Simulation summary

## hydroxyl-terminated wurtzite ZnO(0001) with bridging OH at a surface density of 5.6 nm⁻², surface Zn atom (bonded to 4 O; 1.4 Å below the adsorbate-free surface's top heavy atom) beside the adsorbed product of the step O-ZnEt* + OH → O-Zn(OH)* + Et (earlier: ZnEt2 binds at O-H and loses Et as C2H6), coverage 0.92 per nm²
PBEsol ΔSCF on r²SCAN+rVV10 geometries results
remark: its lab check passed, but had no case like this; the slab has an unscreened polarization field; the slab's own field lowers the top's lines by roughly 0.2 eV against the substrate's; the product may have lower forms
Zn 2p3/2 chemical shift referenced to the substrate's own Zn 2p3/2 line: 0.59 eV

## bare Si0.5Ge0.5(100), with buckled dimers (p(2×2)), Zn atom (bonded to 2 C, and to Ge of the surface) of intact adsorbed ZnEt2, coverage 0.82 per nm²
HSE06 ΔSCF on r²SCAN+rVV10 geometries results
remark: not checked against measurements; one random arrangement of the alloy; at best metastable, as a reacted form is lower
Zn 2p3/2 XPS shift relative to Zn bonded to 2 C in diethylzinc vapor: -2.16 eV